Computed values

compound & symmetry & method & calculated band gap [eV] & lab value \\
\hline
tetragonal ordered Sc0.5In0.5N & P4/mmm & HSE06 & 1.4 & - \\
rock-salt YN & Fm-3m & HSE06 & 1.1 & band gap = 1.5 eV \\
AlAs & - & GW (G0W0 from PBE) & 1.9 & band gap = 2.17 eV (298 K) \\
orthorhombic Hg2GeO4 & Fddd & LDA & 1.1 & - \\